Crystal  Space group  System  Functional  Remark  Surface energy γ [J m-2]
ordered Rb0.5K0.5BiO3  P4/mmm, No. 123  (101) surface  DFT-r2SCAN  perhaps lowered by a distortion  0.83
ordered NaIn0.5Al0.5Sn2  Cc, No. 9  (010) surface  r2SCAN+rVV10  -  0.75
Bi6TeO12  R-3, No. 148  (10-10) surface  DFT-r2SCAN  -  0.31
ThSb2O7  Imma  (110) surface  DFT-r2SCAN  may be polar  1.43